Simulation summary

Al5InN6 (space group Cm), Mg_Al (site 5 of 5), 1 in 15 by PBE -> substitution energy E_sub 2.83 eV
Pb2SSe (space group R-3m), Sb substituting for Pb, under +1.5% of biaxial strain in the (0001) plane ({111} on the underlying cubic axes), 1 in 14 by PET-OMAD-S (machine-learned potential) -> substitution energy E_sub 0.97 eV
PtGe2 (space group Pnnm), Bi_Ge, 1 in 16 by PBE (remark: doubtful: it includes the strain energy of another functional's geometry) -> substitution energy E_sub 0.46 eV
Rh2Ru5 (space group C2/m), Ir_Rh, 1 in 10 by r2SCAN -> substitution energy E_sub -0.14 eV
Co5O8 (space group F-43m), Zn_Co (4-fold site), 1 in 10 by PBEsol -> substitution energy E_sub -1.22 eV
HgCu2SiSe4 (space group I-4), Bi_Si, 1 in 4 by PBEsol+D3(BJ) (remark: doubtful: it includes the strain energy of another functional's geometry) -> substitution energy E_sub 1.34 eV
InTi2N (space group P6_3/mmc), Pb_In, 1 in 8 by PET-MAD-S 1.6 (machine-learned potential) -> substitution energy E_sub 0.74 eV
NaI (space group I4/mmm), Hg substituting for Na, under -1.2% of biaxial strain in the (001) plane, 1 in 16 by PET-OMat-S (machine-learned potential) -> substitution energy E_sub 2.73 eV
InLiAsCl (space group R3m), Se_Cl, 1 in 7 by PBEsol+D3(BJ) (remark: doubtful: it includes the strain energy of another functional's geometry) -> substitution energy E_sub 1.88 eV
GaB2AsSb2 (space group P3m1), Si substituting for B (next to 3 As and 1 Sb), 1 in 8 by PBE -> substitution energy E_sub -0.42 eV
Cd3MgTe4 (space group R3m), In_Cd (site 2 of 3), 1 in 12 by PBEsol -> substitution energy E_sub 0.91 eV
NbTiB2 (space group Amm2), Ta_Ti, 1 in 7 by PBEsol (remark: doubtful: it relaxed to a cell whose proportions differ from the given one's by over 8%) -> substitution energy E_sub -0.08 eV
SnSi2Ge3 (space group Pmn2_1), B_Si (site 1 of 2), 1 in 8 by PBEsol+SOC (remark: doubtful: it includes the strain energy of another functional's geometry) -> substitution energy E_sub 0.79 eV
MoN (space group P6_3/mmc), As_N, 1 in 16 by PBEsol -> substitution energy E_sub 4.30 eV
Cu2LaSi2 (space group I4/mmm), Pt_Cu, 1 in 10 by MACE-MPA-0 (machine-learned potential) -> substitution energy E_sub -1.30 eV
CdMgCl4 (space group C2/m), Li_Cd, 1 in 6 by MACE-MPA-0+D3(BJ) (machine-learned potential) -> substitution energy E_sub -0.88 eV